La5OsSe4 (I4/m, no. 87) / PET-OMat-S (machine-learned potential) / elastic constant C44: 21.81 GPa / Poisson's ratio (Hill average): 0.280 / longitudinal speed of sound in a polycrystal: 3.796 km/s / transverse speed of sound in a polycrystal: 2.098 km/s / elastic Debye temperature: 227.3 K
CoMnS3 (P21/m) / DFT-r2SCAN (remark: doubtful: it includes the strain energy of another functional's geometry) / formation energy: -0.60 eV/atom
Sr4HgPb2 (R-3m, no. 166) / M06-HF / calculated smallest direct gap: 4.233 eV
La2Zn2Cu (C2/m, no. 12) / r2SCAN+SOC (remark: doubtful: it includes the strain energy of another functional's geometry) / formation energy: -0.29 eV/atom
NbO3 (P2_1/m, no. 11) / r2SCAN+D3(BJ) / volume: 10.1 Å³/atom
CaCu2O3 (Pmmn), -0.5% biaxial strain in the (001) plane / optB86b-vdW / density of states within about 0.4 eV of the Fermi level: 0.285 states/eV per atom
K4Cu2PSb (Amm2, no. 38) / DFT-HSE06 / calculated band gap: 1.82 eV
Co6Sn5Al (Cmmm, no. 65), +3.6% (010) biaxial strain / PBEsol+DMFT / largest lasting moment of a d shell in the paramagnet: 0.403 μB / largest instantaneous moment of a d shell: 1.381 μB / mass enhancement of the quasiparticles: 1.760
Eu3RhB4 (Immm, no. 71) / PBE+U / lattice constant a: 4.920 Å / lattice constant b: 5.399 Å / lattice constant c: 11.65 Å
AlAsSiS (P3m1, no. 156) / RS-DDH / calculated band gap: 2.01 eV
Ir7Sn (Fm-3m, no. 225) / PET-OMat-S (machine-learned potential) / shear modulus (Hill average): 162.6 GPa / Young's modulus (Hill average): 413.5 GPa / elastic constant C11: 461.2 GPa / elastic constant C12: 221.6 GPa / elastic constant C44: 199.5 GPa / Poisson's ratio (Hill average): 0.271
UAu2 (Cmcm) / DFT-HSE06 (remark: doubtful) / formation energy: -0.52 eV/atom
C2Cl4N3As (Cmcm) / r2SCAN+D3(BJ) / formation energy: -0.08 eV/atom
ScGa3C3 (P63/mmc) / r2SCAN+rVV10 / electron effective mass: 0.48 m_e
TiSn2PtS8 (Cm, no. 8), external pressure of 1 GPa / DFT-HSE06 / calculated smallest direct gap: 1.058 eV
V4W5 (C2/m, no. 12) / SOGGA11 / calculated band gap: 0.00 eV
Zn2SnGeAs4 (Aem2, no. 39) / DFT-r2SCAN / density: 5.368 g/cm³ / mean distance to the nearest neighbour: 2.450 Å / lattice constant a: 8.161 Å / lattice constant b: 8.171 Å / lattice constant c: 11.54 Å
V4Re5 (I4/mmm) / PET-OMat-S (machine-learned potential) / bulk modulus: 275 GPa
NiAu2 (Cmmm, no. 65) / DFT (LDA) (remark: doubtful: it includes the strain energy of another functional's geometry) / formation energy: 0.13 eV/atom
La2GeBr2 (R-3m) / HSE06+D3 / calculated smallest direct gap: 0.918 eV / hole mass (harmonic mean over directions): 0.750 m_e
Ta3RhFe2Al3 (P-62m, no. 189) / DFT-PBEsol / volume: 14.4 Å³/atom
La4CoBi2 (I4/mmm, no. 139) / SevenNet-l3i5 (machine-learned potential) / volume: 33.6 Å³/atom
Cu4Zr2Te5S (Cm, no. 8), (001) plane strained biaxially by +4.5%, remaining dimensions unchanged / DFT-HSE06 / calculated smallest direct gap: 1.098 eV / energy relative to the unstrained cell: 29.80 meV/atom / mean in-plane stress, positive in tension: 3.451 GPa
Ti3Pt2NiSi3 (P3m1), +1% uniaxial strain along [11-20] / DFT-r2SCAN (remark: doubtful) / electron effective mass: 2.01 m_e